Computed values

According to GGA-PBEsol, SmS (samarium monosulfide) in Fm-3m (+1% uniaxial strain along [110]) has a DOS near EF (about ±0.2 eV) of 4.028 states/eV per atom, a mean Fermi velocity ⟨vF⟩ of 0.522 10⁵ m/s, a spin polarization P close to the Fermi level of 95.71 %, a largest atomic spin magnetic moment of 5.468 Bohr magnetons, an E_strain of 0.602 meV atom⁻¹ and a uniaxial stress (+ tensile, − compressive) of 0.914 GPa.

At the SevenNet-l3i5 (machine-learned potential) level, LiNbO3 (lithium niobate) in C2/m shows a total energy with respect to the R3c structure of 40.21 meV atom⁻¹.

According to PET-OMat-S (machine-learned potential), TaVC2 in P4/mmm (on the lattice of TaNbC2) has a c44 of 138.3 GPa.

According to PBE0, CdSnSi2O7 in C2 has a theoretical bandgap energy of 5.1 eV.

According to WC, MnCoAgSn in F-43m (-1.6% uniaxial strain along [111]) has a magnetic moment of 1.0 μB/atom.

According to PBE+rVV10L, WO3 in Pm-3m (+0.8% biaxial strain in the (110) plane) has an E_strain of 2.182 meV atom⁻¹ and a mean in-plane stress (negative in compression) of 3.359 GPa.

At the r²SCAN level, In2Ga2AsSb3 in Pmm2 shows a volumetric mass density of 5.539 g/cm3, a nearest-neighbor distance averaged over all atoms of 2.656 angstrom, a unit-cell edge length a of 4.394 angstrom, a cell length b of 4.410 angstrom, a lattice parameter c of 12.52 angstrom and a ⟨dNN⟩ (Ga site, 4-fold coordination) of 2.639 angstrom.

According to GGA-PBEsol, NaBiNb2O6 in P4mm has a DOS near EF (about ±0.2 eV) of 0.436 states/eV per atom.